Calculated properties

## Pb$_{3}$BiNiNb$_{3}$O$_{13}$ (Cc)
r2SCAN results
net moment: 0.0 μB/atom

## Ti5WO13 (P21/c)
HSE06, of the electrons alone, at long wavelengths results
refractive index: 2.385
birefringence: 0.097

## MnGe$_{2}$O$_{6}$ (P4$_{2}$/mnm), temperature: 300
r2SCAN results
share of the heat-carrying phonons' scattering that is by four-phonon collisions at 300 K by the Boltzmann equation in r2SCAN: 2.6 %
free path beyond which half of the heat is carried at 300 K by the Boltzmann equation in r2SCAN: 88.0 nm

## KGeNbO$_{5}$ (Pna2$_{1}$)
r2SCAN+rVV10 results
largest acousto-optic figure of merit for longitudinal sound: 2.61 10⁻¹⁵ s³/kg
largest Brillouin figure n⁷p²/ρv: 187 10⁻⁹ m² s/kg
change of the mean refractive index with pressure: 6.54 10⁻³ per GPa
largest stress-optic coefficient: 8.54 per TPa

## InAl2BiSb2 (I-4m2), (116) surface
r2SCAN+rVV10 results
surface energy: 0.6 J/m2

## Au2Cd3 (P-3m1)
r2SCAN+rVV10 results
highest plasma frequency of any direction: 7.54 eV

## SrLaC$_{4}$ (I4$_{1}$/amd)
revTPSS results
volume: 18 Å³/atom

## BaSn$_{2}$Bi$_{2}$ (R-3m)
r2SCAN results
energy of formation: -0.4 eV/atom

## wurtzite-derived beryllium silicon nitride, temperature: 300, bands: hse06, carriers: holes, doping: 19
r2SCAN's bands fitted to HSE06's (with spin-orbit coupling) results
band gap of the bands used, in HSE06 with spin-orbit coupling: 6.50 eV

## BiAsO$_{3}$ (P2$_{1}$/c)
a calculation of effective masses (r2SCAN on HSE06's structure, without spin-orbit coupling) results
density-of-states mass of the electrons: 1.25 mₑ
density-of-states mass of the holes: 2.51 mₑ
mean hole mass: 2.13 mₑ
electrons' least distance to the next band, among the states near their edge: 0.00 eV
electron mass in the lightest direction: 0.64 mₑ
electron mass in the heaviest direction: 1.13 mₑ

## TlPb6BiNiSi6O21 (R3c), temperature: 200
r2SCAN results
share of the heat-carrying phonons' scattering that is by four-phonon collisions at 200 K by the Boltzmann equation in r2SCAN: 13.4 %
free path beyond which half of the heat is carried at 200 K by the Boltzmann equation in r2SCAN: 19.5 nm

## ScHfN$_{2}$ (P4/nmm), spin-orbit: if heavy
the Boltzmann equation for a metal (on r2SCAN's electron-phonon coupling, with PBEsol's spin-orbit correction) results
phonon-limited resistivity at 300 K in r2SCAN, with any correction for spin-orbit coupling: 13.39 μΩ cm
phonon-limited resistivity at 300 K along the best direction: 12.83 μΩ cm
ratio of the highest to the lowest resistivity by direction: 1.14
mean free path of electrons at 300 K in r2SCAN, with any correction for spin-orbit coupling: 8.9 nm
Drude lifetime of the electrons at 300 K in r2SCAN, with any correction for spin-orbit coupling: 8.7 fs
resistivity at 300 K of a square wire 8 nm wide in r2SCAN, with any correction for spin-orbit coupling: 24.5 μΩ cm

## AgO2 (P42/mnm)
r2SCAN results
net moment: 0.0 μB/atom

## 3C-SiC (F-43m)
full matrix elements in PBEsol, on HSE06's bands results
electron mobility from full matrix elements: 2300 cm²/(V s)

## LaZn2NbN4 (I-42m)
HSE06 results
calculated band gap: 2.5 eV

## Li$_{2}$Zr$_{3}$N$_{4}$ (R-3m), spin-orbit: if heavy
linear response in r2SCAN results
electron-phonon coupling λ: 1.03